{"compound": "Al(C2H5)2 adsorbed on Al/Rh-terminated RhAl(110)", "method": "rev-vdW-DF2", "adsorbate net charge from Bader charge analysis [e]": 0.80, "Δφ on adsorption at 1.01 nm² per adsorbate [eV]": -0.63, "highest harmonic wavenumber of the adsorbate [cm⁻¹]": 2986}
{"compound": "(CH3)3CNH adsorbed on Si-terminated TaSi2(10-12)", "method": "rev-vdW-DF2", "adsorbate net charge from Bader charge analysis [e]": -0.72, "Δφ on adsorption at 1.53 nm² per adsorbate [eV]": -0.62, "highest harmonic wavenumber of the adsorbate [cm⁻¹]": 3225}
{"compound": "Si2H6 on trimethylsilylated α-cristobalite SiO2(101) (2.4 OSiMe3 and 2.4 OH per nm²)", "system": "0.61 intact molecules per nm²", "method": "r²SCAN+rVV10", "remark": "one of several forms of this termination; some Bader basins are ill defined", "Q_Bader(adsorbate), net [e]": 0.02}
{"compound": "Ru(PF3) on the (0001) surface of ruthenium precovered with 9.8 oxygen atoms per nm²", "system": "slab cell with a surface area of 1.02 nm²", "method": "rev-vdW-DF2", "adsorbate net charge from Bader charge analysis [e]": 0.71, "work-function difference between the surface with and without the adsorbate [eV]": -0.46, "highest harmonic wavenumber of the adsorbate [cm⁻¹]": 854}
{"compound": "Ti(CH3CH(CH3)O)3(NH) adsorbed on N/Ti-terminated TiN(100)", "method": "rev-vdW-DF2", "adsorbate net charge from Bader charge analysis [e]": -1.11, "Δφ on adsorption at 1.34 nm² per adsorbate [eV]": -0.36, "highest harmonic wavenumber of the adsorbate [cm⁻¹]": 3409}
{"compound": "Mo(CH3C(CH2)(CH3)N)((CH3)3CN)(N(CH3)2)2 adsorbed on Si-terminated tetragonal MoSi2(112)", "method": "rev-vdW-DF2", "adsorbate net charge from Bader charge analysis [e]": -1.20, "Δφ on adsorption at 1.65 nm² per adsorbate [eV]": -1.45, "highest harmonic wavenumber of the adsorbate [cm⁻¹]": 3043}
{"compound": "SiH4 on fluorinated α-Al2O3(0001), terminal F density 5.1 nm⁻², bridging F density 5.1 nm⁻²", "system": "0.73 intact molecules per nm²", "method": "r²SCAN+rVV10", "Q_Bader(adsorbate), net [e]": 0.03, "adsorbate-induced shift of the vacuum level [eV]": -0.24}
{"compound": "Si-terminated C54-TiSi2(111) surface with adsorbed cyclo[CH(SiI2)CHCHCHCH]", "method": "rev-vdW-DF2", "adsorbate net charge from Bader charge analysis [e]": -0.40, "Δφ on adsorption at 1.36 nm² per adsorbate [eV]": 0.04, "highest harmonic wavenumber of the adsorbate [cm⁻¹]": 3139}
{"compound": "SiH4 adsorbed on fluorinated bixbyite Y2O3(111), with 9.3 F per nm²", "system": "coverage 0.52 per nm², intact", "method": "r²SCAN+rVV10", "remark": "one of several forms of this termination", "Q_Bader(adsorbate), net [e]": 0.05, "adsorbate-induced shift of the vacuum level [eV]": 0.48}
{"compound": "TMCS/Mo(110) adsorption system with a bare substrate surface", "system": "0.89 intact molecules per nm²", "method": "r²SCAN+rVV10", "remark": "at best metastable, as a reacted form is lower in r2SCAN+rVV10", "Q_Bader(adsorbate), net [e]": -0.06, "ΔΦ_ads [eV]": -1.17}
{"compound": "AlEt3 adsorbed on a free sheet of graphene", "system": "0.77 intact molecules per nm²", "method": "r²SCAN+rVV10", "Q_Bader(adsorbate), net [e]": -0.01, "ΔΦ_ads [eV]": 0.12}
{"compound": "RuCp2 adsorbed on Si(111), with one CH3 on each top Si atom", "system": "coverage 0.87 per nm², intact", "method": "r²SCAN+rVV10", "Q_Bader(adsorbate), net [e]": -0.01, "adsorbate-induced shift of the vacuum level [eV]": -0.06}